{"formula": "monoclinic HfO2", "case": "C-In pair (C_O–In_Hf), charge +3, on the O site with 3 Hf at 2.04 to 2.14 Å, atom: In with 4 O at 2.03 to 2.36 Å and 1 C at 2.15 Å, part of the defect", "xc": "r2SCAN meta-GGA", "QTAIM atomic charge of In in the ground state [e]": 1.66}
{"formula": "SiO2(101) (α-cristobalite, 4.9 single silanols/nm²)", "case": "band of the Si-O stretch of OH bonded to Si (mixed with the bend of OH bonded to Si; motion of the slab's own bonds; 6 modes per cell) at the reacting site after the step O-SiMe3* + [AlMe2(OiPr)]2 → O-Al2Me3(OiPr)2* + SiMe4 (earlier: SiMe3(NMe2) binds at O-H and loses NMe2 as HNMe2), lateral cell size 1.6 nm²", "xc": "r2SCAN+rVV10", "remark": "not checked against measurements; the product may have lower forms", "IR intensity per cell with the field normal to the surface [km/mol]": 360}